Calculated properties

Formula & System & Functional & Remark & log10 of the reaction rate per free site (s⁻¹) from the gas at 1 Torr and 250 °C & log10 of the reaction rate per free site (s⁻¹) from the gas at 1 Torr and 600 °C & log10(k/s⁻¹) from the adsorbed state at 25 °C & log10(k/s⁻¹) from the adsorbed state at 250 °C & log10(k/s⁻¹) from the adsorbed state at 600 °C \\
\hline
amorphous SiO2 with 4.1 OH per nm² & etch step (*O)2SiF(OH) + H2O(g) → (*O)SiF(OH)2 + *OH (H2O breaking the Si-O back bond), at a site where one Si atom starts bonded to F at 1.59, O at 1.59, O at 1.61, O at 1.63 Å, 1.45 nm² cell & transition-state theory on ωB97M-V//r2SCAN+rVV10 with a CCSD(T) cluster correction & r2SCAN+rVV10 missed its lab check on barriers; one patch of a glass that a learned potential made; one site of one small amorphous model; the reference surface relaxed to a lower form; the surface is metastable, as it has a lower form & -6.2 & -2.9 & -13.4 & -2.6 & 3.2 \\